{"compound": "Sr3Zn2Sn4", "space_group": "C2/m", "system": "(010) surface, 9.3 Å film", "method": "DFT-LDA", "remark": "doubtful: it includes the strain energy of another functional's geometry", "surface energy γ [J m⁻²]": 0.86}
{"compound": "hexagonal ZnKP", "space_group": "#194", "system": "(11-20) surface plane, 6.1 Å thick layer", "method": "r²SCAN+rVV10", "surface energy γ [J m⁻²]": 0.74}
{"compound": "Sc2Se3", "space_group": "P21/m", "system": "(010) surface, 5.7 Å film", "method": "DFT (PBEsol)", "surface energy γ [J m⁻²]": 0.84}
{"compound": "Ca2Ni3O8", "space_group": "C2/m", "system": "(110) surface, 10.0 Å film", "method": "DFT (PBEsol)", "surface energy γ [J m⁻²]": 1.15}
{"compound": "Ti5CN4", "space_group": "I4/mmm", "system": "(110) surface, 6.3 Å film", "method": "PET-MAD-S 1.6 (machine-learned potential)", "surface energy γ [J m⁻²]": 1.49}
{"compound": "Ni4Zn", "space_group": "R-3m", "system": "(10-11) surface, 4.3 Å film", "method": "DFT (PBEsol)", "surface energy γ [J m⁻²]": 2.27}
{"compound": "hexagonal GaZn2Rh", "space_group": "#194", "system": "(0001) surface plane, 11.9 Å thick layer", "method": "r2SCAN meta-GGA", "surface energy γ [J m⁻²]": 1.15}
{"compound": "tetragonal cadmium silicon phosphide", "space_group": "#122", "system": "(110) surface plane, 14.0 Å thick layer", "method": "r2SCAN meta-GGA", "surface energy γ [J m⁻²]": 0.81}